rutile (TiO<sub>2</sub>), boron substitutional on oxygen (B<sub>O</sub>) by r2SCAN meta-GGA => net atomic charge of B from Bader analysis, defect charge state +5 2.42 e
cristobalite-like GeSe<sub>2</sub> (I-42d, tetragonal), boron substitutional on selenium (B<sub>Se</sub>) by r2SCAN+rVV10 => net atomic charge of B from Bader analysis, defect charge state -1 0.20 e, net atomic charge of B from Bader analysis, defect charge state -3 0.34 e
alpha-MoTe<sub>2</sub>, boron substitutional on tellurium (B<sub>Te</sub>) by r2SCAN+rVV10 => net atomic charge of B from Bader analysis, defect charge state 0 -0.51 e, net atomic charge of B from Bader analysis, defect charge state -1 -0.50 e
As<sub>2</sub>Se<sub>3</sub> (C2/m, monoclinic), boron in an interstitial position (B<sub>i</sub>) by r2SCAN+rVV10 => net atomic charge of B from Bader analysis, defect charge state +3 0.72 e, net atomic charge of B from Bader analysis, defect charge state +1 0.63 e, net atomic charge of B from Bader analysis, defect charge state -3 0.59 e
C-type Sc<sub>2</sub>O<sub>3</sub>, boron substitutional on scandium (B<sub>Sc</sub>), at the 24d position, 6 × O at ⟨d⟩ = 2.12 Å by r2SCAN meta-GGA => net atomic charge of B from Bader analysis, defect charge state +4 2.40 e, net atomic charge of B from Bader analysis, defect charge state +3 2.41 e, net atomic charge of B from Bader analysis, defect charge state 0 2.41 e, net atomic charge of B from Bader analysis, defect charge state -2 1.16 e
GaN, boron substitutional on nitrogen (B<sub>N</sub>) by r2SCAN meta-GGA => net atomic charge of B from Bader analysis, defect charge state +4 2.20 e, net atomic charge of B from Bader analysis, defect charge state 0 -0.89 e, net atomic charge of B from Bader analysis, defect charge state -1 -0.99 e, net atomic charge of B from Bader analysis, defect charge state -2 -1.04 e
AlSb (F-43m), interstitial B by r2SCAN+rVV10 (remark: the guest may have taken a host atom's site) => net atomic charge of B from Bader analysis, defect charge state +1 -0.42 e
3R-MoS<sub>2</sub> (R3m, rhombohedral), boron in an interstitial position (B<sub>i</sub>) by r2SCAN+rVV10 => net atomic charge of B from Bader analysis, defect charge state +2 1.27 e, net atomic charge of B from Bader analysis, defect charge state +1 1.17 e, net atomic charge of B from Bader analysis, defect charge state 0 0.39 e, net atomic charge of B from Bader analysis, defect charge state -1 0.38 e
Ge, boron in an interstitial position (B<sub>i</sub>) by r2SCAN meta-GGA (remark: the guest may have taken a host atom's site) => net atomic charge of B from Bader analysis, defect charge state +1 -0.48 e
interstitial boron in a monoclinic HfO<sub>2</sub>(001) stack between Ti<sub>3</sub>AlC(001) electrodes, in the terminating plane of the electrode at interface 1, density 7.5×10¹³ cm⁻² by LAK (remark: one site in one model) => Bader charge of the B atom -2.83 e
2H-WS2 (P63/mmc), interstitial B by r2SCAN+rVV10 => net atomic charge of B from Bader analysis, defect charge state +1 0.61 e, net atomic charge of B from Bader analysis, defect charge state 0 0.36 e, net atomic charge of B from Bader analysis, defect charge state -1 0.32 e
α-Ga<sub>2</sub>O<sub>3</sub> (R-3c, rhombohedral), boron substitutional on gallium (B<sub>Ga</sub>) by r2SCAN meta-GGA (remark: this charge state isn't settled) => net atomic charge of B from Bader analysis, defect charge state +4 2.43 e, net atomic charge of B from Bader analysis, defect charge state +3 2.43 e, net atomic charge of B from Bader analysis, defect charge state 0 2.42 e
rhombohedral BaTiO<sub>3</sub>, boron substitutional on titanium (B<sub>Ti</sub>) by r2SCAN meta-GGA (remark: this charge state isn't settled) => net atomic charge of B from Bader analysis, defect charge state +3 2.40 e, net atomic charge of B from Bader analysis, defect charge state +2 2.41 e, net atomic charge of B from Bader analysis, defect charge state -1 2.39 e
m-HfO<sub>2</sub>, boron substitutional on oxygen (B<sub>O</sub>), 4e site, 3 Hf + 1 O neighbors, mean distance 2.19 Å by r2SCAN meta-GGA => net atomic charge of B from Bader analysis, defect charge state -3 -1.82 e
Si<sub>2</sub>ON<sub>2</sub> (Cmc2<sub>1</sub>, orthorhombic), boron substitutional on nitrogen (B<sub>N</sub>) by r2SCAN meta-GGA => net atomic charge of B from Bader analysis, defect charge state -2 -2.98 e
YAl<sub>3</sub>N<sub>4</sub> (Cm, monoclinic), boron in an interstitial position (B<sub>i</sub>), ordered alloy by r2SCAN meta-GGA (remark: the guest may have taken a host atom's site) => net atomic charge of B from Bader analysis, defect charge state +3 2.18 e
H-terminated 4H-SiC(000-1), neutral B atom on Si's site, 0.98 nm² supercell by r2SCAN+rVV10 => Bader charge of the B atom (in the second atomic layer) 1.83 e, Bader charge of the B atom (in the fourth atomic layer) 1.75 e, Bader charge of the B atom (in the sixth atomic layer) 1.73 e
WO<sub>3</sub> (P2<sub>1</sub>/c, monoclinic), boron substitutional on tungsten (B<sub>W</sub>) by r2SCAN meta-GGA (remark: this charge state isn't settled) => net atomic charge of B from Bader analysis, defect charge state +3 2.45 e, net atomic charge of B from Bader analysis, defect charge state +2 2.45 e, net atomic charge of B from Bader analysis, defect charge state -3 2.43 e
AlAs, boron in an interstitial position (B<sub>i</sub>) by r2SCAN meta-GGA (remark: the guest may have taken a host atom's site) => net atomic charge of B from Bader analysis, defect charge state +3 0.26 e